Q: What does scalar-relativistic r²SCAN give for an isolated pair of neutral Hg and Bi atoms (lowest electronic state found, classical scattering by the repulsive part of the potential, by centre-of-mass energy) (remark: not checked against measurements)?
A: The diffusion cross-section Q⁽¹⁾ at E = 100 eV is 6.33 Å², the diffusion cross-section Q⁽¹⁾ at E = 300 eV is 4.25 Å², the diffusion cross-section Q⁽¹⁾ at E = 1000 eV is 2.52 Å² and the diffusion cross-section Q⁽¹⁾ at E = 3000 eV is 1.44 Å².

Q: What does PBEsol ΔSCF on r²SCAN+rVV10 geometries give for a surface Ti atom (bonded to 5 O, and to O of the adsorbate; 0.7 Å below the adsorbate-free surface's top heavy atom) beside intact adsorbed MeOH on clean (101) face of TiO₂ in the anatase structure (coverage = 0.86/nm2) (remark: its calibration, in a metal, may not carry over; less sure for a transition metal in a compound)?
A: The Ti 2p3/2 core-level binding energy (CLBE, from the surface's pre-adsorption vacuum level, aligned to one measured peak) is 463.02 eV.

Q: What does r²SCAN+rVV10 give for a surface O atom (bonded to 2 Al, and to Ti of the adsorbate; level with the adsorbate-free surface's top heavy atom) beside the adsorbed product of the step O-H* + Ti(OiPr)4 → O-Ti(OiPr)3* + iPrOH on α-Al₂O₃ (0001) (hydroxylated, bridging OH: 15.3 nm⁻²) (coverage = 0.73/nm2) (remark: the product may have lower forms)?
A: The smallest bond length d(O–Al) is 1.81 angstrom, the longest O-Al bond distance is 1.92 angstrom and the r(O_surf–Ti_ads) is 1.87 angstrom.

Q: What does LAK on r²SCAN geometries give for an O atom (bonded to 1 In and 2 Ga; to 2 In and 1 Ga without the defect; 3.49 Å from the defect) at interstitial H (charge -1; as H on metal; nearest metals Ga at 1.5 Å, In at 1.9 Å, In at 3.1 Å, Ga at 3.2 Å and Ga at 3.2 Å) in amorphous ternary oxide containing indium and gallium in a mole ratio of 1 to 1 (remark: such values missed their lab check; a learned potential made the glass; usually not the lowest form at this charge)?
A: The ¹⁷O quadrupole coupling constant (C_Q) is 4.85 MHz.